Simulation summary

Al(N(CH<sub>3</sub>)<sub>2</sub>)2I adsorbed on the aluminum-terminated (110) face of D0₂₃-type ZrAl<sub>3</sub> was studied in optB88-vdW//rev-vdW-DF2 (remark: the same calculation in rev-vdW-DF2 missed its lab check on binding energies; some starts fell apart, so it may be short-lived), where its G<sub>ads</sub> (harmonic), 10 Pa, 200 °C equals -1.49 eV, its G<sub>ads</sub> (harmonic), 10 Pa, 300 °C equals -1.16 eV and its G<sub>ads</sub> (harmonic), 10 Pa, 400 °C equals -0.84 eV.
Ge_Ru in a-Ru<sub>70</sub>Ta<sub>30</sub> (mean over sites) was studied in PBEsol on r²SCAN geometries (remark: not checked against measurements; a learned potential made the glass; sites were chosen for an easy hop of the host's atom), where its binding energy with an adjacent ruthenium vacancy, positive when binding is favorable equals 0.31 eV and its vacancy exchange barrier with a neighboring Ru vacancy equals 0.17 eV.